DFT results

formula  case  functional  remark  mean net atomic charge of interlayer Ta (Bader analysis) [e]  mean net atomic charge of interlayer N (Bader analysis) [e]
fcc iridium(111) electrodes sandwiching roughly 20 Å of melt-quenched TaN  lowest-energy configuration among 3 small samples, ordered bottom → top, parallel close-packed directions, leads aligned to each other  r²SCAN  a learned potential made the glass  1.82  -1.67